{"formula": "Ge", "case": "substitutional N dopant paired with a substitutional Ga dopant (N_Ge–Ga_Ge), at the measured lattice, charge -1, spin 1/2, about C3v symmetry, nucleus: N with 3 Ge at 2.08 Å and 1 Ga at 2.14 Å, part of the defect, 2.08 Å from the atom with the most spin", "xc": "DFT-HSE06", "remark": "the cell is far too small for this state; sensitive to the k-mesh", "PAW-sphere p spin population of the atom [electrons]": 0.001}
{"formula": "alpha-quartz SiO2", "sg": "P3221", "case": "Ge on Si's site next to interstitial Cu, charge +2, spin 1/2, about C1 symmetry, nucleus: O with 1 Si at 1.68 Å, 1 Ge at 1.81 Å and 1 Cu at 1.88 Å, 1.88 Å from the atom with the most spin", "xc": "DFT-HSE06", "PAW-sphere p spin population of the atom [electrons]": 0.047}
{"formula": "monoclinic Ga2O3", "case": "Ca replacing Ga (Ca_Ga), charge 0, spin 1/2, on the Ga site with 6 O at a mean 2.00 Å, about C1 symmetry, nucleus: O with 2 Ga at 1.91 to 2.07 Å and 1 Ca at 2.32 Å, with the most spin", "xc": "DFT-HSE06", "PAW-sphere p spin population of the atom [electrons]": 0.680}
{"formula": "hafnon (HfSiO4)", "case": "vanadium replacing Hf, charge 0, spin 1/2, about D2d symmetry, nucleus: O with 1 Si at 1.63 Å, 1 Hf at 2.11 Å and 1 V at 2.17 Å, 2.17 Å from the atom with the most spin, mean of 4 alike", "xc": "DFT-HSE06", "PAW-sphere p spin population of the atom [electrons]": -0.023}
{"formula": "GaN", "case": "Si replacing Ga paired with Cd replacing Ga (Si_Ga–Cd_Ga), charge +1, spin 1/2, about C1 symmetry, nucleus: N with 3 Ga at 1.90 to 1.93 Å and 1 Cd at 2.13 Å, 3.53 Å from the atom with the most spin", "xc": "DFT-HSE06", "PAW-sphere p spin population of the atom [electrons]": 0.053}
{"formula": "4H-SiC", "case": "Be replacing Si paired with B replacing C (Be_Si–B_C), 4H polytype, charge -2, spin 1/2, on the hexagonal site of Si and the quasi-cubic site of C, about Cs symmetry, nucleus: Be with 3 C at 1.85 Å and 1 B at 2.12 Å, part of the defect, 2.12 Å from the atom with the most spin", "xc": "DFT-HSE06", "PAW-sphere p spin population of the atom [electrons]": 0.072}
{"formula": "MgO", "sg": "Fm-3m", "case": "Ga on Mg's site next to a vacancy of Mg, charge 0, spin 1/2, about Cs symmetry, nucleus: O with 5 Mg at 2.13 to 2.23 Å, with the most spin", "xc": "DFT-HSE06", "remark": "HSE06, which gave the structure, may spread the hole too far", "PAW-sphere p spin population of the atom [electrons]": 0.621}
{"formula": "beta-Si3N4", "case": "Hg replacing Si (Hg_Si), charge -3, spin 1/2, about Cs symmetry, nucleus: N with 2 Si at 1.65 Å and 1 Hg at 2.21 Å, 2.21 Å from the atom with the most spin", "xc": "DFT-HSE06", "remark": "this charge is never the stable one", "PAW-sphere p spin population of the atom [electrons]": 0.102}
{"formula": "BN", "sg": "F-43m", "case": "C on N's site next to a vacancy of B, charge 0, spin 1, about C3v symmetry, nucleus: N with 4 B at 1.56 to 1.58 Å, 2.46 Å from the atom with the most spin, mean of 6 alike", "xc": "DFT-HSE06", "PAW-sphere p spin population of the atom [electrons]": 0.029}
{"formula": "HfO2", "sg": "Pca21", "case": "C on O's site next to Mg on Hf's site, charge +1, spin 1/2, on the O site with 3 Hf at a mean 2.10 Å, about C1 symmetry, nucleus: O with 1 C at 1.39 Å, 1 Mg at 2.13 Å and 2 Hf at 2.29 to 2.64 Å, 1.39 Å from the atom with the most spin", "xc": "DFT-HSE06", "remark": "the electron may be partly the host's own", "PAW-sphere p spin population of the atom [electrons]": 0.082}
{"formula": "corundum (Al2O3)", "case": "Zn replacing Al paired with N replacing O (Zn_Al–N_O), charge -1, spin 1/2, about C1 symmetry, nucleus: O with 3 Al at 1.81 to 1.91 Å and 1 Zn at 2.19 Å, 2.67 Å from the atom with the most spin", "xc": "DFT-HSE06", "PAW-sphere p spin population of the atom [electrons]": 0.018}
{"formula": "Si2N2O", "sg": "Cmc21", "case": "Al replacing Si paired with Al replacing Si (Al_Si–Al_Si), charge -1, spin 1/2, about C1 symmetry, nucleus: N with 2 Si at 1.68 to 1.70 Å and 1 Al at 1.82 Å, 2.85 Å from the atom with the most spin", "xc": "DFT-HSE06", "PAW-sphere p spin population of the atom [electrons]": 0.026}
{"formula": "monoclinic ZrO2", "case": "Sc replacing Zr paired with Al replacing Zr (Sc_Zr–Al_Zr), charge -1, spin 1/2, about C1 symmetry, nucleus: O with 3 Zr at 2.05 to 2.19 Å, 2.77 Å from the atom with the most spin", "xc": "DFT-HSE06", "remark": "this charge is never the stable one", "PAW-sphere p spin population of the atom [electrons]": 0.030}
{"formula": "AlN", "case": "S replacing N paired with C replacing N (S_N–C_N), charge +1, spin 1/2, about Cs symmetry, nucleus: N with 4 Al at 1.87 to 1.90 Å, 3.07 Å from the atom with the most spin, mean of 2 alike", "xc": "DFT-HSE06", "PAW-sphere p spin population of the atom [electrons]": 0.029}
{"formula": "bixbyite Y2O3", "case": "Zn replacing Y (Zn_Y), charge -2, spin 1/2, on the Y site with 6 O at a mean 2.28 Å, about C1 symmetry, nucleus: O with 1 Zn at 2.01 Å and 3 Y at 2.23 to 2.29 Å, 2.01 Å from the atom with the most spin", "xc": "DFT-HSE06", "remark": "this charge is never the stable one", "PAW-sphere p spin population of the atom [electrons]": 0.047}
{"formula": "rutile GeO2", "case": "Si replacing Ge paired with Al replacing Ge (Si_Ge–Al_Ge), charge 0, spin 1/2, about Cs symmetry, nucleus: O with 1 Si at 1.78 Å and 2 Ge at 1.90 to 1.95 Å, 2.54 Å from the atom with the most spin, mean of 2 alike", "xc": "DFT-HSE06", "PAW-sphere p spin population of the atom [electrons]": 0.027}
{"formula": "anatase (TiO2)", "case": "N replacing O paired with Mg replacing Ti (N_O–Mg_Ti), charge 0, spin 1/2, about Cs symmetry, nucleus: Ti with 5 O at 1.85 to 2.11 Å and 1 N at 1.95 Å, 1.95 Å from the atom with the most spin", "xc": "DFT-HSE06", "PAW-sphere p spin population of the atom [electrons]": -0.002, "d-projected spin magnetization within the atom's PAW sphere [electrons]": -0.024}
{"formula": "HfZrO4", "sg": "Pc", "case": "Al on Hf's site next to La on Zr's site, polar orthorhombic phase, Hf and Zr in alternate (001) planes, charge -1, spin 1/2, about C1 symmetry, nucleus: O with 2 Zr at 2.04 to 2.17 Å and 1 Hf at 2.13 Å, 4.57 Å from the atom with the most spin", "xc": "DFT-HSE06", "remark": "this charge is never the stable one", "PAW-sphere p spin population of the atom [electrons]": 0.027}
{"formula": "InGaZnO4", "sg": "P2/m", "case": "Mn replacing Ga (Mn_Ga), Ga and Zn ordered in rows, charge -1, spin 5/2, about Cs symmetry, nucleus: O with 1 Ga at 1.84 Å, 2 Zn at 1.94 to 2.19 Å and 1 Mn at 2.07 Å, 2.07 Å from the atom with the most spin, mean of 2 alike", "xc": "DFT-HSE06", "PAW-sphere p spin population of the atom [electrons]": 0.027}
{"formula": "hexagonal La2O3", "sg": "P-3m1", "case": "Cu replacing La (Cu_La), charge -1, spin 1/2, about Cs symmetry, nucleus: O with 1 Cu at 2.05 Å and 3 La at 2.35 to 2.38 Å, 2.05 Å from the atom with the most spin", "xc": "DFT-HSE06", "PAW-sphere p spin population of the atom [electrons]": 0.073}
{"formula": "ZnO", "case": "Re replacing Zn (Re_Zn), charge +3, spin 1, about C3v symmetry, nucleus: O with 3 Zn at 1.98 to 1.99 Å and 1 Re at 2.10 Å, 2.1 Å from the atom with the most spin", "xc": "DFT-HSE06", "PAW-sphere p spin population of the atom [electrons]": 0.002}
{"formula": "antiferrodistortive SrTiO3", "case": "Mg replacing Ti paired with F replacing O (Mg_Ti–F_O), charge 0, spin 1/2, on the O site with 4 Sr and 2 Ti at a mean 2.49 Å, about C1 symmetry, nucleus: O with 2 Ti at 1.93 to 2.00 Å and 2 Sr at 2.65 to 2.74 Å, 2.68 Å from the atom with the most spin", "xc": "DFT-HSE06", "remark": "this charge is never the stable one; some of the distortion may be the host's own", "PAW-sphere p spin population of the atom [electrons]": 0.054}